| Formula | Symmetry | System | Method | Remark | Result |
|---|---|---|---|---|---|
| Zn2SnSiAs4 | I-42m | (100) surface, 11.4 Å film | hybrid DFT (HSE06) | - | surface energy σ 0.8 J m-2 |
| Nb14AlB13 | C2 | - | HSE12 | - | density of states within about 0.4 eV of the Fermi energy 0.191 states/eV per atom |
| Mg3V2O8 | Cmce | Na substituting for Mg (site 2 of 2), 1 in 6 | DFT-PBEsol | - | total spin moment ms of the cell 1 μ_B; maximum local spin moment 0.159 μ_B |
| β-GaTe | - | Cl-for-Ga substitution (ClGa), 1-in-16 replacement | MACE-MPA-0 (machine-learned potential) | doubtful: it includes the strain energy of another functional's geometry | substitution energy 0.5 eV |
| Hf3TiSe4Te4 | P3m1, No. 156 | Ta-for-Hf substitution (TaHf) (next to 3 Se and 3 Te), 1-in-9 replacement | r2SCAN+D3(BJ) | - | lattice constant a 3.777 Å; length of lattice vector c 25.90 Å; doped-site bond distance d_avg, averaged over the 6 nearest neighbours 2.715 Å; relative change in volume per atom -1.420 % |
| titanium platinum selenide (Ti2Pt3Se10) | C2/m, No. 12 | atomically thin sheet, 2 ML | rVV10 | doubtful: the gap is so narrow that the bands may be crossed or inverted | calculated band gap Eg 0.1 eV |
| cadmium mercury zinc selenide (Cd2Hg3ZnSe6) | P3m1, No. 156 | neutral Hg-site vacancy (VHg) (site 2 of 3), simulation box of 36 atoms | hybrid DFT (HSE06) | doubtful | total spin moment ms of the cell 0.000 μ_B |
| potassium calcium arsenide (KCaAs) | P4/nmm, No. 129 | (100) slab, 10.1-Å-thick slab | hybrid DFT (HSE06) | - | average nearest-neighbor distance 2.999 Å; film thickness (nucleus to nucleus) 7.643 Å; minimum interatomic distance 2.833 Å |
| BaAu5 | P6/mmm | (10-10) surface, 4.0 Å film | hybrid DFT (HSE06) | doubtful: it includes the strain energy of another functional's geometry | surface energy σ 0.9 J m-2 |
| Sr-Pt-Ag compound Sr4PtAg | P4/mmm, No. 123 | Cd-for-Ag substitution (CdAg), 1-in-4 replacement | DFT-PBEsol | - | substitution energy 0.2 eV |
| magnesium zinc oxide (MgZn3O4) | I4/mmm, No. 139 | (100) slab, 10.6-Å-thick slab | DFT-PBEsol | - | E_vac − E_CBM 3.8 eV |
| lithium thallium chloride (Li2TlCl3) | - | film with its surfaces parallel to the (010) planes, film thickness ~8 Å, plane indexed on the ordered lattice, Rb replacing the outermost Tl atoms | hybrid DFT (HSE06) | - | E_vac − E_CBM 1.4 eV |
| Ir-Co-Ni-Al compound Ir2CoNiAl4 | P4/mmm, No. 123 | - | DFT (r2SCAN) | - | density of states within about 0.4 eV of the Fermi energy 0.295 states/eV per atom; DOS spin polarization near EF 20.60 %; maximum local spin moment 1.061 μ_B |
| vanadium niobium oxide (VNbO4) | Cmm2, No. 35 | (100) slab, 9.9-Å-thick slab | GAM | doubtful: it includes the strain energy of another functional's geometry | surface energy σ 0.6 J m-2 |
| lanthanum cobalt antimonide (LaCoSb2) | P4/nmm, No. 129 | (100) slab, 4.3-Å-thick slab | PBEsol+DMFT | - | largest persistent d-electron local moment in the paramagnet 0.221 μ_B; max. d-shell μ_inst 1.417 μ_B |
| hafnium silver germanide (HfAgGe2) | P4/nmm, No. 129 | (100) slab, 9.6-Å-thick slab | TASK | - | density of states within about 0.2 eV of the Fermi energy 0.500 states/eV per atom |
| Sn3PbHgSe5 | Cm | - | hybrid DFT (HSE06) | doubtful: the cells may differ in a second way, such as a distortion that only some of them made, so their differences needn't come from the stated change | calculated band gap Eg 0.3 eV |
| yttrium scandium silicide (YScSi) | I4/mmm, No. 139 | (100) slab, 6.3-Å-thick slab | r2SCAN+D3(BJ) | - | electron work function 3.3 eV |
| scandium indium nitride (Sc3InN4) | Pmmn, No. 59 | (001) slab, 12.7-Å-thick slab | DFT (r2SCAN) | - | calculated lowest direct band-gap energy E_dir 0.212 eV |
| Ru-Co-Al compound Ru2CoAl3 | I4/mmm, No. 139 | Fe-for-Co substitution (FeCo), doped with 25% iron | hybrid DFT (HSE06) | doubtful | density of states within about 0.4 eV of the Fermi energy 0.260 states/eV per atom |
| Au-Sn compound Au2Sn | I4/mmm, No. 139 | - | PET-OMAD-S (machine-learned potential) | - | formation energy per atom -0.1 eV atom⁻¹ |
| Y4CoPd | C2/c | (001) surface, 5.1 Å film | hybrid DFT (HSE06) | - | electron work function 2.8 eV |
| VSe2H | R3m, No. 160 | atomically thin sheet, 3 ML | vdW-DF3-opt1 | - | E_vac − E_CBM 4.7 eV |
| Sr-Zn-Ga compound SrZnGa | Imm2, No. 44 | (100) slab, 9.2-Å-thick slab | hybrid DFT (HSE06) | doubtful: it includes the strain energy of another functional's geometry | surface energy σ 0.9 J m-2 |
| Zr4MoW3Si4 | C2/m | - | DFT-PBEsol | doubtful: the cell and its end members may not have kept one structure | ΔE_mix vs. I4/mmm ZrMoSi and I4/mmm ZrWSi -0.207 meV/atom |
| In4GaBAs6 | P1, No. 1 | neutral In-site vacancy (VIn) (site 2 of 4), pure-element reservoirs, 36-atom supercell | DFT-PBEsol | - | formation energy 2.4 eV |
| yttrium chromium carbide (Y2Cr2C3) | C2/m, No. 12 | (010) slab, 8.4-Å-thick slab | DFT (r2SCAN) | - | surface energy σ 2.2 J m-2 |
| ScZr3Zn8 | P3m1 | Ta substituting for Zr (next to 12 Zn and 4 Zr), 1 in 9 | TM | doubtful: it includes the strain energy of another functional's geometry | substitution energy 0.7 eV |
| Ca-Pd-Cu-Zn compound CaPdCuZn | R3m, No. 160 | La-for-Ca substitution (LaCa), 1-in-8 replacement | DFT-PBEsol | - | substitution energy -0.4 eV |
| calcium thorium bromide (CaThBr6) | Pmma, No. 51 | atomically thin sheet, 1L | r2SCAN+D3(BJ) | doubtful: a label or description may not fit the structure that was computed | E_vac − E_CBM 4.1 eV |
| lanthanum palladium germanide (LaPd2Ge) | Pnma, No. 62 | - | DFT (r2SCAN) | - | density of states within about 0.4 eV of the Fermi energy 0.389 states/eV per atom |
| Y-Ru-In compound YRuIn3 | Pm-3m, No. 221 | neutral Ru-on-In antisite defect (RuIn) (14-fold site), pure-element reservoirs, 30-atom supercell | DFT (r2SCAN) | doubtful | formation energy 1.6 eV |